Calculated properties

- TlAg2MoCl6 (space group R-3): r2SCAN+U+rVV10 mean atomic volume 27.0 Å³ per atom
- Cs2 Pt1 Te2 (space group Immm): r2SCAN+rVV10 zz component of the Cs electric-field-gradient tensor in its principal axis system 7.65 ×10²¹ V/m², Cs quadrupolar asymmetry parameter ηQ 0.72, magnitude of CQ(Cs) 0.635 MHz, highest zero-field quadrupole resonance frequency of the Cs nuclei 0.129 MHz, zz component of the Te electric-field-gradient tensor in its principal axis system -34.2 ×10²¹ V/m², Te quadrupolar asymmetry parameter ηQ 0.31
- Hf3 Sc2 Zr1 (space group C2/c): r2SCAN DOS at EF 1.21 per eV per atom
- C2 Ge1 Nb4 Sb1 (space group P-6m2): r2SCAN elastic stiffness C11 265 GPa, elastic stiffness C12 133 GPa, elastic stiffness C13 163 GPa, elastic stiffness C33 274 GPa, elastic stiffness C44 136 GPa
- C2 Ce1 K1 O6 (space group C2/c): r2SCAN+U mean atomic volume 14.2 Å³ per atom
- Cu1 Ni3 Sc2 (space group P6_3/mmc): r2SCAN average Bader volume of Sc 10.9 Å³, average Bader volume of Ni 15.3 Å³, average Bader volume of Cu 14.5 Å³
- Y3Al11 (space group Immm): r2SCAN bulk modulus B0 81 GPa
- Mg2 Pd1 Pt6 (space group P4_2/mnm): r2SCAN reflectance at 450 nm 63 %, reflectance at 550 nm 66 %, reflectance at 633 nm 67 %, reflectance at 650 nm 67 %
- As1 In1 Na1 (space group C2/m): HSE06 calculated energy gap 0.74 eV
- Ba2 O6 Pd1 Pu1 (space group R-3): r2SCAN+U mean atoms-in-molecules (AIM) charge on Ba 1.59 e, mean atoms-in-molecules (AIM) charge on Pd 1.47 e, mean atoms-in-molecules (AIM) charge on Pu 2.38 e, mean atoms-in-molecules (AIM) charge on O -1.17 e
- Ca2GaSn2 (space group P4/mbm): r2SCAN minimum Ga–Sn interatomic distance 2.92 angstrom, minimum Ca–Sn interatomic distance 3.16 angstrom
- Al2 Au2 Sr1 (space group I4/mmm): r2SCAN average Bader volume of Sr 19.1 Å³, average Bader volume of Au 31.0 Å³, average Bader volume of Al 13.9 Å³
- B8 Nb7 Ru6 (space group P6/m): r2SCAN Nb 4d partial density of states at the Fermi level per eV per Nb atom 0.59, Ru 4d partial density of states at the Fermi level per eV per Ru atom 0.53, B 2p partial density of states at the Fermi level per eV per B atom 0.080
- icosahedral boron arsenide (B6As): r2SCAN me* 0.34 m0
- manganese bismuth selenide (space group C2/m): r2SCAN+rVV10 shear modulus μ 20.7 GPa, Young's modulus E 54.5 GPa, ν 0.31, density 7.00 g cm⁻³, bulk modulus of elasticity 48.3 GPa, universal anisotropy index A^U 1.4
- Ag1 Ca2 Fe1 O3 Se1 (space group P4/nmm): r2SCAN mean atoms-in-molecules (AIM) charge on Ag 0.26 e, mean atoms-in-molecules (AIM) charge on Ca 1.58 e, mean atoms-in-molecules (AIM) charge on Fe 1.72 e, mean atoms-in-molecules (AIM) charge on O -1.37 e, mean atoms-in-molecules (AIM) charge on Se -1.02 e